With rev-vdW-DF2//r²SCAN+rVV10, we obtain for the reaction Si* + WF6(g) → [1 W in Si's place, with 2 F adsorbed]* + SiF4(g) at a top Si atom (originally bonded to 4 O) on amorphous SiO2 with 1.4 free OH per nm² (1.45 nm² cell) (remark: not checked against measurements; a state may be metastable; another Si also takes a fifth neighbour, which the equation doesn't show; one patch of a glass that a learned potential made; the site is in a strained three-membered ring; the surface is metastable, as it has a lower form) a reaction energy of the conversion of -1.79 eV.